Simulation summary

r2SCAN run on WMn2B4 (Immm) finished: compression modulus = 274 GPa
TASK run on Si2Se (Cmcm) finished: calculated E_gap = 0.45 eV
r2SCAN run on CuZnCr4Se8 (F-43m) finished: net magnetic moment μ = 0.80 μB/atom
r2SCAN run on GaSiO3 (P1) finished: compression modulus = 33 GPa
r2SCAN run on DyTi2Ga4 (I4/mmm), (001) surface finished: surface formation energy = 1.49 J/m²
r2SCAN run on Li2BaGa2Ge2 (R-3m), (10-14) surface finished: work function = 3.02 eV
r2SCAN run on HfTi2C3 (Immm) finished: compression modulus = 252 GPa
the relaxation of a second structure type (r2SCAN) run on chalcopyrite ZnSnP2 (I-42d) finished: DFT bandgap difference (α-NaFeO2 type minus original structure) = -1.25 eV, V(α-NaFeO2 type)/V(original phase) − 1 = -17.9 %
G₀W₀@HSE06 run on SrVO3 (P4/mbm) finished: minimum spin-conserving direct band gap (HSE06+G0W0) = 1.53 eV, CBM exchange splitting (G0W0, HSE06 starting point) = 0.00 eV, QP energy gap Eg from HSE06-based G0W0 = 1.53 eV, splitting between majority- and minority-spin valence band edges in HSE06-based G0W0 = 0.00 eV
a photovoltaic cell's simulation (drift-diffusion, with HSE06's gap and AMSET on r2SCAN's bands) run on PrEr3S6 (P21/m) finished: optical-to-electrical conversion efficiency under 450 nm laser irradiation = 33.8 %, fill factor (FF) under a 450 nm laser = 82 %, short-circuit responsivity under a 450 nm laser = 315 mA/W, Voc (450 nm laser) = 1.30 V
diffusion Monte Carlo on cohesion (with LDA's fixed nodes) run on Cs2Te2 (Pbam) finished: E_coh (DMC) = 2.76 eV per atom
r2SCAN+D4 run on C6H8N10 (P21/c) finished: shear modulus = 11 GPa, modulus of elasticity = 27 GPa
HSE06 run on Gd3(BO3)S3 (P-1) finished: calculated E_gap = 2.41 eV
r2SCAN+U run on LiMo3O(PO4)3 (P21/m) finished: ΔHf = -2.31 eV per atom
diffusion Monte Carlo on cohesion (with LDA's fixed nodes, against r2SCAN) run on K3SiTe3 (C2/m) finished: cohesive energy correction ΔE_coh from diffusion quantum Monte Carlo = 0.08 eV per atom
r2SCAN run on SrPd5 (P6/mmm) finished: ΔHf = -0.38 eV per atom
G₀W₀@r2SCAN, before the exciton run on Ba6Y2Al4O15 (P2/c) finished: calculated fundamental gap from G0W0 without electron–hole interaction = 6.34 eV
r2SCAN run on Pt2SnSb3 (P21) finished: net magnetic moment μ = 0.00 μB/atom
r2SCAN run on Sr3Ga(BO3)3 (R-3) finished: shear modulus = 55 GPa, modulus of elasticity = 139 GPa
r2SCAN+U run on Bi2Mn2O7 (C2/m) finished: mass density = 6.24 g/cm^3, energy above the convex hull of competing phases = 405 meV/atom, total DOS at the Fermi energy = 0.21 per eV per atom
r2SCAN run on LaNi2Sn2 (P4/nmm) finished: mass density = 8.07 g/cm^3, energy above the convex hull of competing phases = -14 meV/atom, cohesive energy = 4.53 eV per atom, total DOS at the Fermi energy = 0.63 per eV per atom
r2SCAN run on Tm2Ni3In5 (Cmc21) finished: compression modulus = 94 GPa
HSE06 run on γ-Ni2SiO4 finished: calculated direct band gap = 4.98 eV
r2SCAN+rVV10 run on TlGaSe2(110) (I4/mcm) (remark: may be polar) finished: surface formation energy = 0.74 J/m²
PBEsol run on Ti3NbAl2(01-12) (P-3m1) finished: work function = 4.04 eV
r2SCAN run on FeSn (P4/mmm) finished: mass density = 8.76 g/cm^3, energy above the convex hull of competing phases = 457 meV/atom, cohesive energy = 3.51 eV per atom, total DOS at the Fermi energy = 0.41 per eV per atom
r2SCAN run on NaRhTe2(0001) (P-3m1) finished: surface formation energy = 0.44 J/m²
r2SCAN+rVV10 run on KInSe2 (I4/mcm), (301) surface finished: surface formation energy = 0.45 J/m²
r2SCAN run on Ti5Te8 (C2/m) finished: shear modulus = 33 GPa, modulus of elasticity = 80 GPa
r2SCAN run on ThNi2H6(11-22) (P6/mmm), no spin finished: work function = 3.66 eV
derived from r2SCAN and from the RPA on formation and cohesion (on r2SCAN's orbitals) run on V3Mo2Ru (Cmmm) finished: ΔEf(RPA) − ΔEf(DFT) = 0.018 eV per atom
r2SCAN+rVV10 run on Ge4As2Te7 (R-3m) finished: ΔHf = -0.01 eV per atom